{"formula": "F on 1L 1T-HfSe2 (one adsorbed atom)", "xc": "r2SCAN+rVV10", "remark": "may depend on the cell and k-mesh", "closest Hf separation at the energetically most favourable adsorption site [angstrom]": 1.93, "vertical adatom height in the most favourable adsorption site, referenced to the clean surface's outermost atom [angstrom]": 1.27, "Bader partial charge at the energetically preferred site [e]": -0.69, "Hirshfeld spin moment (absolute value) of the adsorbed atom at its global-minimum adsorption site [μB]": 0.00}